Al6Ru2Mo (Fmmm, no. 69)
functional: vdW-DF3-opt1
calculated VBM–CBM gap: 0.00 eV